DFT results

Calculations on the gas-phase protolysis MoO2Cl2 + (CH3)3CNH2 → MoO2((CH3)3CNH)Cl + HCl with PBE0-D3(BJ)//ωB97X-D3(BJ) (remark: the same calculation in ωB97M-V missed its lab check on transition metals' reaction enthalpies) yield a heat of reaction ΔH at 298 K of 13.9 kJ/mol.
Calculations on Al(C2H5)F(ads) → Al(C2H5)(ads) + F(ads) on RhAl(110) with mixed Al/Rh termination with rev-vdW-DF2 (remark: this method missed its lab check) yield a reaction barrier measured from the adsorbed reactant of 0.78 eV.